DFT results

r2SCAN+rVV10 predicts that a surface Hf atom (bonded to 6 O, and to O of the adsorbate; 1.6 Å below the adsorbate-free surface's top heavy atom) beside reacted acetylacetone (enol) (split into C5H7O2 (on Hf) and H (on N)) on HfO2(001) (monoclinic, aminated, 3.8 bridging NH2 + 3.8 bridging OH per nm²) (adsorbate coverage of 0.95 per nm²) (remark: the surface is metastable, as it has a lower form; other products may be lower) has a shortest bond length Hf-O of 2.00 Å, a longest bond length Hf-O of 2.22 Å and a bond length Hf-O (to the adsorbate) of 2.32 Å.
r2SCAN+rVV10 gives a Hf atom (in C3H9HfO3; bonded to 3 O, and to 3 O of the surface) of reacted Hf(OMe)4 (split into C3H9HfO3 (on O and Si) and CH3O (on Si)) on dried amorphous SiO2, with strained, exposed Si and 1.4 free OH per nm² (coverage 0.69 per nm²) (remark: one small patch, and a learned potential made the glass; the surface is metastable, as it has a lower form; other products may be lower) a shortest bond length Hf-O of 1.89 Å, a longest bond length Hf-O of 2.32 Å, a shortest bond length Hf-O (to the surface) of 1.96 Å, a longest bond length Hf-O (to the surface) of 2.67 Å and a height above the adsorbate-free surface's top heavy atom of -0.1 Å.